Calculated properties

- W3Re (No. 10), biaxially strained by +1% in the (001) plane: GGA-PBE DOS within ~0.2 eV of E_F 0.733 states/eV per atom, avg. Fermi velocity v_F 5.880 10⁵ m/s, strain energy E_s 5.130 meV atom⁻¹, average in-plane normal stress (+ tensile, − compressive) 5.171 GPa